Simulation summary

Q: What does r2SCAN with a full core hole give for an O atom (of a hydroxyl; neighbours Ga at 1.88 Å (which has 4 O), Ga at 1.91 Å (5 O); H at 0.997 Å; 1.0 Å from the defect) at interstitial H (charge +1; as a hydroxyl; nearest metals Ga at 2.5 Å, Ga at 2.6 Å, Ga at 2.6 Å, Ga at 2.7 Å and Ga at 3.3 Å) in amorphous gallium-zinc oxide (5:1 Ga:Zn) (1 eV broadening, energy scale calibrated to ZnO's measured peak) (remark: such values missed their lab check; a learned potential made the glass; includes a lasting rearrangement of the glass)?
A: The onset of the O K-edge absorption (where the cross-section reaches 0.25 Mb) is 533.61 eV, the centroid of the O K-edge absorption (over 528 to 548 eV) is 540.01 eV, the peak energy of the O K-edge absorption (1st of 2 peaks) is 535.1 eV and the peak energy of the O K-edge absorption (2nd of 2 peaks) is 540.2 eV.

Q: What does r2SCAN with a full core hole give for an O atom (neighbours Ga at 1.85 Å (which has 4 O), Ga at 1.96 Å (5 O), Zn at 2.03 Å (4 O)) in amorphous gallium-zinc oxide (1:1 Ga:Zn) (defect-free, quenched sample 4, 1 eV broadening, energy scale calibrated to ZnO's measured peak) (remark: such values missed their lab check; a learned potential made the glass)?
A: The onset of the O K-edge absorption (where the cross-section reaches 0.25 Mb) is 532.52 eV, the centroid of the O K-edge absorption (over 528 to 548 eV) is 538.31 eV, the peak energy of the O K-edge absorption (1st of 2 peaks) is 534.5 eV and the peak energy of the O K-edge absorption (2nd of 2 peaks) is 546.3 eV.

Task: estimate the LAK with a full core hole on r2SCAN geometries result for an O atom (neighbours Zn at 1.95 Å (which has 4 O), In at 2.16 Å (6 O), In at 2.18 Å (6 O), In at 2.24 Å (5 O)) in amorphous In-Ga-Zn oxide (In:Ga:Zn = 2:1:1) (defect-free, quenched sample 6, 1 eV broadening, energy scale calibrated to ZnO's measured peak) (remark: such values missed their lab check; a learned potential made the glass).
Answer: onset of the O K-edge absorption (where the cross-section reaches 0.25 Mb) 531.81 eV, centroid of the O K-edge absorption (over 528 to 548 eV) 538.39 eV, peak energy of the O K-edge absorption (1st of 4 peaks) 533.2 eV, peak energy of the O K-edge absorption (2nd of 4 peaks) 536.6 eV, peak energy of the O K-edge absorption (3rd of 4 peaks) 540.4 eV and peak energy of the O K-edge absorption (4th of 4 peaks) 546.5 eV

Task: estimate the r2SCAN with half a core hole result for an O atom (neighbours Ga at 1.83 Å (which has 4 O), Ga at 1.84 Å (4 O), In at 2.17 Å (5 O)) in InGaZnO4 (amorphous, quench rate = 270 K/ps) (defect-free, quenched sample 6, 1 eV broadening, energy scale calibrated to ZnO's measured peak) (remark: such values missed their lab check; a learned potential made the glass).
Answer: onset of the O K-edge absorption (where the cross-section reaches 0.25 Mb) 532.53 eV, centroid of the O K-edge absorption (over 528 to 548 eV) 539.03 eV, peak energy of the O K-edge absorption (1st of 2 peaks) 535.5 eV and peak energy of the O K-edge absorption (2nd of 2 peaks) 538.2 eV

Task: estimate the r2SCAN with half a core hole result for an O atom (of a hydroxyl; neighbours Ga at 1.93 Å (which has 4 O), In at 2.21 Å (5 O); H at 0.974 Å; 0.97 Å from the defect) at interstitial H (charge +1; as a hydroxyl; nearest metals Ga at 2.4 Å, Ga at 2.6 Å, In at 2.6 Å, Zn at 2.8 Å and In at 3.3 Å) in amorphous In-Ga-Zn oxide (In:Ga:Zn = 1:4:1) (1 eV broadening, energy scale calibrated to ZnO's measured peak) (remark: such values missed their lab check; a learned potential made the glass; includes a lasting rearrangement of the glass).
Answer: onset of the O K-edge absorption (where the cross-section reaches 0.25 Mb) 533.75 eV, centroid of the O K-edge absorption (over 528 to 548 eV) 540.04 eV, peak energy of the O K-edge absorption (1st of 3 peaks) 535.3 eV, peak energy of the O K-edge absorption (2nd of 3 peaks) 538.3 eV and peak energy of the O K-edge absorption (3rd of 3 peaks) 545.5 eV

Q: What does r2SCAN with a full core hole give for an O atom (of a hydroxyl; neighbours In at 2.22 Å (which has 6 O), In at 2.25 Å (6 O), In at 2.37 Å (6 O); H at 0.983 Å; 0.98 Å from the defect) at interstitial H (charge +1; as a hydroxyl; nearest metals In at 2.7 Å, In at 2.8 Å, Zn at 2.8 Å, In at 2.9 Å and In at 3.1 Å) in amorphous In-Zn oxide (In:Zn = 2:1) (1 eV broadening, energy scale calibrated to ZnO's measured peak) (remark: such values missed their lab check; a learned potential made the glass)?
A: The onset of the O K-edge absorption (where the cross-section reaches 0.25 Mb) is 533.58 eV, the centroid of the O K-edge absorption (over 528 to 548 eV) is 539.17 eV, the peak energy of the O K-edge absorption (1st of 2 peaks) is 535.5 eV and the peak energy of the O K-edge absorption (2nd of 2 peaks) is 538.5 eV.

Q: What does r2SCAN with a full core hole give for an O atom (neighbours Ga at 1.84 Å (which has 4 O), In at 2.14 Å (6 O), In at 2.15 Å (5 O)) in amorphous indium-gallium oxide (2:1 In:Ga) (defect-free, quenched sample 3, 1 eV broadening, energy scale calibrated to ZnO's measured peak) (remark: such values missed their lab check; a learned potential made the glass)?
A: The onset of the O K-edge absorption (where the cross-section reaches 0.25 Mb) is 532.11 eV, the centroid of the O K-edge absorption (over 528 to 548 eV) is 538.24 eV, the peak energy of the O K-edge absorption (1st of 3 peaks) is 534.3 eV, the peak energy of the O K-edge absorption (2nd of 3 peaks) is 536.6 eV and the peak energy of the O K-edge absorption (3rd of 3 peaks) is 540.6 eV.

Task: estimate the LAK with a full core hole on r2SCAN geometries result for an O atom (of a hydroxyl; neighbours Zn at 1.91 Å (which has 4 O), In at 2.16 Å (5 O), In at 2.17 Å (6 O); H at 1.073 Å; 1.07 Å from the defect) at interstitial H (charge +1; as a hydroxyl; nearest metals Zn at 2.4 Å, Zn at 2.5 Å, In at 2.6 Å, In at 2.7 Å and In at 2.7 Å) in amorphous indium-zinc oxide (1:3 In:Zn) (1 eV broadening, energy scale calibrated to ZnO's measured peak) (remark: such values missed their lab check; a learned potential made the glass).
Answer: onset of the O K-edge absorption (where the cross-section reaches 0.25 Mb) 533.10 eV, centroid of the O K-edge absorption (over 528 to 548 eV) 539.91 eV, peak energy of the O K-edge absorption (1st of 2 peaks) 535.4 eV and peak energy of the O K-edge absorption (2nd of 2 peaks) 540.8 eV